DFT results

SnIrI5 (space group P4_1, no. 76), ISPIN = 1
functional: r²SCAN
volume: 54.1 Å³ per atom

MgRu2S3 (space group I4/mmm, no. 139)
functional: r²SCAN
density: 4.60 g/cm³
energy above competing phases: 220 meV/atom
cohesive energy: 4.55 eV/atom
states at Fermi level: 0.24 per eV per atom

Y5Al3C4 (space group P4/mbm, no. 127)
functional: r²SCAN
bulk modulus: 108 GPa

CsK2Cu3P2 (space group R-3m, no. 166)
functional: r²SCAN
formation energy: -0.42 eV per atom

BaSr2As2(0001) slab (space group P-3m1, no. 164)
functional: r²SCAN
adsorption energy of whole NH3 in r2SCAN: -0.62 eV

Lu6Zr21C26 (space group I4mm)
functional: r²SCAN
formation energy: -0.87 eV per atom

Tl8Ru8O27 (space group P-4m2, no. 115)
functional: r²SCAN
density: 8.90 g/cm³
energy above competing phases: -4 meV/atom
cohesive energy: 4.40 eV/atom

SrCaAlTaO6 (space group F-43m, no. 216)
functional: r²SCAN
density: 6.21 g/cm³
cohesive energy: 6.59 eV/atom